DFT results

the study of a defect (r2SCAN, against HSE06's band edges) run on orthorhombic Y2W3O12 (Pbcn), interstitial Cu finished: interstitial incorporation energy of copper from its elemental phase, with the Fermi level at the centre of the band gap = 0.62 eV